DFT results

Within rVV10, Ge₂As₂Te₅ (space group #164) (P-3m1 order with 43% unlike pairs) is found to have a density ρ of 5.878 g/cc, a mean nearest-neighbour distance of 2.921 angstrom, a lattice constant a of 4.207 angstrom and a unit-cell edge length c of 34.40 angstrom. As measured, Ge2As2Te5 (trigonal, P-3m1) has a density of 6.3 g/cm³ (X-ray density).
Within GGA-PBEsol, YLuAl₂O₆ (space group #121) is found to have a density ρ of 6.942 g/cc, a mean nearest-neighbour distance of 1.954 angstrom, a lattice constant a of 5.174 angstrom, a unit-cell edge length c of 7.395 angstrom and a mean distance between the yttrium site and the 12 closest atoms of 2.612 angstrom.
Within GGA-PBEsol, rock-salt NbC (space group Fm-3m) is found to have a density ρ of 7.937 g/cc, a mean nearest-neighbour distance of 2.222 angstrom, a lattice constant a of 4.445 angstrom and a mean distance between the niobium site and the 6 closest atoms of 2.222 angstrom. Experimentally, it has a density of 7.8 g/cm³ (298 K) and a = 4.48 Å (NaCl type).
TiWCN (space group R3m) was studied in GGA-PBE, where its density ρ equals 10.53 g/cc, its mean nearest-neighbour distance equals 2.135 angstrom, its lattice constant a equals 3.052 angstrom, its unit-cell edge length c equals 15.11 angstrom and its mean distance between the tungsten site and the 6 closest atoms equals 2.177 angstrom.
Within rev-vdW-DF2, TaMoSe₄ (space group #187) is found to have a density ρ of 7.699 g/cc, a mean nearest-neighbour distance of 2.573 angstrom, a lattice constant a of 3.378 angstrom, a unit-cell edge length c of 12.94 angstrom and a mean distance between the tantalum site and the 6 closest atoms of 2.592 angstrom.
MgZr₂O₅ (space group #63) was studied in r²SCAN, where its density ρ equals 4.418 g/cc, its mean nearest-neighbour distance equals 2.028 angstrom, its lattice constant a equals 3.976 angstrom, its b equals 10.38 angstrom, its unit-cell edge length c equals 10.45 angstrom and its mean distance between the zirconium site and the 6 closest atoms equals 2.109 angstrom.
Within r²SCAN, Hf3Nb3C4 (space group P3m1) is found to have a density ρ of 10.05 g/cc, a mean nearest-neighbour distance of 2.203 angstrom, a lattice constant a of 3.232 angstrom, a unit-cell edge length c of 15.75 angstrom and a mean distance between the Nb site and its first-shell neighbors of 2.222 angstrom.
Within rev-vdW-DF2, ordered Sn₀.₇₅Ge₀.₂₅Se (space group #8) is found to have a density ρ of 5.698 g/cc, a mean nearest-neighbour distance of 2.754 angstrom, a lattice constant a of 7.392 angstrom, a b of 7.348 angstrom, a unit-cell edge length c of 8.111 angstrom and a conventional unit cell angle β of 99.87 °.
Within GGA-PBE, CrNiPt2Cd2 (space group R3m) (remark: not the ground state) is found to have a density ρ of 10.24 g/cc, a mean nearest-neighbour distance of 2.648 angstrom, a lattice constant a of 4.363 angstrom, a unit-cell edge length c of 21.41 angstrom and a mean distance between the nickel site and the 10 closest atoms of 2.906 angstrom.
Pb₈C₇Ge (space group #156) was studied in rev-vdW-DF2, where its density ρ equals 9.230 g/cc, its mean nearest-neighbour distance equals 2.337 angstrom, its lattice constant a equals 3.813 angstrom, its unit-cell edge length c equals 25.93 angstrom and its mean distance between the Pb site and its first-shell neighbors equals 2.324 angstrom.
Within r²SCAN, Ca₂PF (space group #164) is found to have a density ρ of 2.396 g/cc, a mean nearest-neighbour distance of 2.796 angstrom, a lattice constant a of 3.960 angstrom, a unit-cell edge length c of 6.641 angstrom and a mean distance between the phosphorus site and the 6 closest atoms of 2.766 angstrom.
Sc2Hf3C4B (space group R3m) was studied in GGA-PBEsol, where its density ρ equals 8.970 g/cc, its mean nearest-neighbour distance equals 2.294 angstrom, its lattice constant a equals 3.265 angstrom, its unit-cell edge length c equals 41.16 angstrom and its mean distance between the boron site and the 6 closest atoms equals 2.452 angstrom.